## reaction intermediate of TaI5 + Al(CH3)3 → Ta(CH3)I4 + Al(CH3)2I (ligand exchange, gas phase), on the singlet surface, new bonds made with the old ones still present
ωB97X-D3(BJ) results
entropy change from the isolated reactants at 298 K and 1 bar: -193.8 J/(mol K)
d(Ta–H) of the additional bond between the reactants: 2.27 Å
Mayer bond order of the additional Ta–H bond between the two reactants: 0.14
q_Hirshfeld (first reactant fragment): 0.09 e

## gas-phase adduct of CuI with NH3 preceding oxidative addition to form CuH(NH2)I, multiplicity: singlet
ωB97X-D3(BJ) results
entropy change from the isolated reactants at 298 K and 1 bar: -136.2 J/(mol K)
q_Hirshfeld (first reactant fragment): -0.23 e

## the reactant complex of the gas-phase ligand exchange CoCp(CO)2 + AlH3 → CoH(CO)2 + AlH2Cp, singlet
ωB97X-D3(BJ) results
entropy change from the isolated reactants at 298 K and 1 bar: -159.8 J/(mol K)
d(Co–Al) of the additional bond between the reactants: 2.61 Å
Mayer bond order of the additional Co–Al bond between the two reactants: 0.29
q_Hirshfeld (first reactant fragment): 0.33 e

## the reactant complex of the gas-phase abstraction Hf(N(CH3)2)4 + H → Hf(CH3NCH2)(N(CH3)2)3 + H2, doublet
ωB97X-D3(BJ) results
entropy change from the isolated reactants at 298 K and 1 bar: -114.0 J/(mol K)
d(Hf–H) of the additional bond between the reactants: 2.00 Å
Mayer bond order of the additional Hf–H bond between the two reactants: 0.67
d(N–H) of the additional bond between the reactants: 1.96 Å
Mayer bond order of the additional N–H bond between the two reactants: 0.17
q_Hirshfeld (first reactant fragment): 0.10 e

## reactant complex (RC) of the protolysis TiCl4(g) + HCOOH(g) → Ti(HCOO)Cl3(g) + HCl(g), multiplicity: singlet
ωB97X-D3(BJ) results
entropy change from the isolated reactants at 298 K and 1 bar: -149.8 J/(mol K)
q_Hirshfeld (first reactant fragment): -0.17 e

## the reactant complex of the gas-phase protolysis Ir(acac)(cod) + N2H4 → Ir(NH2NH)(cod) + Hacac, singlet; Hacac: acetylacetone (enol), acac: acetylacetonate, cod: 1,5-cyclooctadiene
ωB97X-D3(BJ) results
entropy change from the isolated reactants at 298 K and 1 bar: -163.2 J/(mol K)
q_Hirshfeld (first reactant fragment): -0.18 e

## reaction intermediate of HfF4 + AlI3 → HfF3I + AlFI2 (ligand exchange, gas phase), multiplicity 1, old and new bonds coexisting, off-pathway
ωB97X-D3(BJ) results
entropy change from the isolated reactants at 298 K and 1 bar: -168.1 J/(mol K)
d(Hf–I) of the additional bond between the reactants: 3.04 Å
Mayer bond order of the additional Hf–I bond between the two reactants: 0.42
q_Hirshfeld (first reactant fragment): -0.25 e

## reactant complex of the gas-phase ligand exchange NiCp2 + Al(CH3)3 → Ni(CH3)Cp + Al(CH3)2Cp, multiplicity = 3
ωB97X-D3(BJ) results
entropy change from the isolated reactants at 298 K and 1 bar: -148.4 J/(mol K)
q_Hirshfeld (first reactant fragment): 0.08 e
net unpaired spin population on the atoms from the first reactant: 2.00

## the reactant complex of the gas-phase insertion WOF4 + SiH2 → WO(SiH2F)F3, singlet
ωB97X-D3(BJ) results
entropy change from the isolated reactants at 298 K and 1 bar: -114.6 J/(mol K)
d(O–Si) of the additional bond between the reactants: 2.05 Å
Mayer bond order of the additional O–Si bond between the two reactants: 0.36
q_Hirshfeld (first reactant fragment): 0.18 e

## reactant complex of the gas-phase protolysis Rh(acac)(cod) + HCOOH → Rh(HCOO)(cod) + Hacac, singlet; Hacac: acetylacetone (enol), acac: acetylacetonate, cod: 1,5-cyclooctadiene
ωB97X-D3(BJ) results
entropy change from the isolated reactants at 298 K and 1 bar: -158.5 J/(mol K)
q_Hirshfeld (first reactant fragment): 0.11 e

## the reactant complex of the gas-phase reaction HfI4 + SiF(OH)(OSiH3)2 → Hf(OSiF(OSiH3)2)I3 + HI, singlet; second reactant: a molecular model of a silanol beside a fluoride; surface modeled: silica
ωB97X-D3(BJ) results
entropy change from the isolated reactants at 298 K and 1 bar: -198.6 J/(mol K)
q_Hirshfeld (first reactant fragment): -0.05 e

## intermediate in the gas-phase protonolysis reaction MoO2I2 + N2H4 → MoO2(NH2NH)I + HI, singlet, of the bonds that change in the reaction only the original H-N and the new Mo-N are present
ωB97X-D3(BJ) results
entropy change from the isolated reactants at 298 K and 1 bar: -163.9 J/(mol K)
d(I–H) of the additional bond between the reactants: 2.29 Å
Mayer bond order of the additional I–H bond between the two reactants: 0.30
q_Hirshfeld (first reactant fragment): -0.38 e

## gas-phase complex formed between MoOF4 and cyclic CH2SiH2CH2SiH2 before they react to yield MoO(CH2SiH2CH2SiH2F)F3, singlet; second reactant: a molecular model of a carbosilane ring of two Si; surface modeled: a low-k organosilicate
ωB97X-D3(BJ) results
entropy change from the isolated reactants at 298 K and 1 bar: -156.8 J/(mol K)
d(Mo–Si) of the additional bond between the reactants: 3.50 Å
Mayer bond order of the additional Mo–Si bond between the two reactants: 0.12
d(Mo–H) of the additional bond between the reactants: 2.29 Å
Mayer bond order of the additional Mo–H bond between the two reactants: 0.18
q_Hirshfeld (first reactant fragment): -0.03 e

## the reactant complex of the gas-phase ligand exchange Nb((CH3)3CN)(N(CH3)2)3 + Al(CH3)3 → Nb((CH3)3CN)(N(CH3)2)2(CH3) + Al(N(CH3)2)(CH3)2, singlet
ωB97X-D3(BJ) results
entropy change from the isolated reactants at 298 K and 1 bar: -198.6 J/(mol K)
q_Hirshfeld (first reactant fragment): 0.35 e

## reactant complex of the gas-phase ligand exchange Ru(C2H5)Cp(CO)2 + Al(CH3)2Cl → RuCpCl(CO)2 + Al(C2H5)(CH3)2, multiplicity: singlet
ωB97X-D3(BJ) results
entropy change from the isolated reactants at 298 K and 1 bar: -180.5 J/(mol K)
d(O–Al) of the additional bond between the reactants: 2.12 Å
Mayer bond order of the additional O–Al bond between the two reactants: 0.31
q_Hirshfeld (first reactant fragment): 0.22 e

## an intermediate of the gas-phase ligand exchange MoO2Br2 + BCl3 → MoO2BrCl + BBrCl2, singlet, with both the old and the new bonds
ωB97X-D3(BJ) results
entropy change from the isolated reactants at 298 K and 1 bar: -160.0 J/(mol K)
q_Hirshfeld (first reactant fragment): 0.15 e

## intermediate of the gas-phase silylation Ir(MeCp)(cod) + SiH4 → Ir(SiH3)(cod) + MeCpH, singlet, whose only reacting bonds are the old Ir-C and the new Ir-Si; MeCpH: 1-methylcyclopentadiene, cod: 1,5-cyclooctadiene
ωB97X-D3(BJ) results
entropy change from the isolated reactants at 298 K and 1 bar: -144.6 J/(mol K)
d(Ir–H) of the additional bond between the reactants: 1.59 Å
Mayer bond order of the additional Ir–H bond between the two reactants: 0.82
q_Hirshfeld (first reactant fragment): 0.13 e

## reactant complex of the gas-phase abstraction Rh(acac)(cod) + OH → Rh(cyclo[CH2CH2CHCHCH2CHCHCH])(acac) + H2O, doublet; acac: acetylacetonate, cod: 1,5-cyclooctadiene
ωB97X-D3(BJ) results
entropy change from the isolated reactants at 298 K and 1 bar: -137.2 J/(mol K)
d(Rh–O) of the additional bond between the reactants: 1.96 Å
Mayer bond order of the additional Rh–O bond between the two reactants: 0.85
q_Hirshfeld (first reactant fragment): 0.33 e
net unpaired spin population on the atoms from the first reactant: 0.94

## the reactant complex of the gas-phase protolysis SiHCl3 + N2H4 → SiHCl2NHNH2 + HCl, singlet
ωB97X-D3(BJ) results
entropy change from the isolated reactants at 298 K and 1 bar: -166.4 J/(mol K)
q_Hirshfeld (first reactant fragment): -0.28 e

## reactant complex (RC) of the protolysis PtCl2(CO)2(g) + HCOOH(g) → Pt(HCOO)Cl(CO)2(g) + HCl(g), multiplicity: singlet
ωB97X-D3(BJ) results
entropy change from the isolated reactants at 298 K and 1 bar: -142.5 J/(mol K)
q_Hirshfeld (first reactant fragment): 0.05 e

## reactant complex of the gas-phase ligand exchange WH2Cp2 + AlH3 → WH3Cp + AlH2Cp, multiplicity: singlet
ωB97X-D3(BJ) results
entropy change from the isolated reactants at 298 K and 1 bar: -157.0 J/(mol K)
d(W–Al) of the additional bond between the reactants: 2.86 Å
Mayer bond order of the additional W–Al bond between the two reactants: 0.39
d(H–Al) of the additional bond between the reactants: 2.02 Å
Mayer bond order of the additional H–Al bond between the two reactants: 0.17
q_Hirshfeld (first reactant fragment): 0.43 e

## pre-abstraction complex for MoO2F2 + SiH3 → MoO2F + SiH3F (gas phase), S = 1/2
ωB97X-D3(BJ) results
entropy change from the isolated reactants at 298 K and 1 bar: -134.5 J/(mol K)
d(Mo–Si) of the additional bond between the reactants: 2.78 Å
Mayer bond order of the additional Mo–Si bond between the two reactants: 0.48
q_Hirshfeld (first reactant fragment): -0.19 e
net unpaired spin population on the atoms from the first reactant: 0.49

## product complex of the gas-phase oxygen transfer WO2Cl2 + CO → WOCl2 + CO2, multiplicity: singlet
ωB97X-D3(BJ) results
entropy change from the isolated reactants at 298 K and 1 bar: -146.3 J/(mol K)
d(W–C) of the additional bond between the reactants: 2.07 Å
Mayer bond order of the additional W–C bond between the two reactants: 0.90
q_Hirshfeld (first reactant fragment): 0.10 e

## product complex of the gas-phase silylation Ru(EtCp)(dmpd) + SiH4 → Ru(EtCp)(SiH3) + Hdmpd, singlet; Hdmpd: 2,4-dimethyl-1,3-pentadiene, dmpd: 2,4-dimethylpentadienyl
ωB97X-D3(BJ) results
entropy change from the isolated reactants at 298 K and 1 bar: -163.3 J/(mol K)
C-Si distance (shortest additional bond between the two reactants): 2.83 Å
C-Si Mayer bond order (shortest additional bond between the two reactants): 0.14
C-Si distance (longest additional bond between the two reactants): 2.92 Å
C-Si Mayer bond order (longest additional bond between the two reactants): 0.13
q_Hirshfeld (first reactant fragment): 0.14 e